DFT results

Cu$_2$MgGeTe$_4$ (space group I$\bar{4}$2m); HSE06 hybrid DFT; computed smallest direct band-gap energy E$_g$,dir: 0.92 eV